{"formula": "t-zirconia", "case": "at 2 GPa", "xc": "PBE", "frequency of the lowest Γ-point optical mode (negative values denote imaginary frequencies) [cm^-1]": 88.16}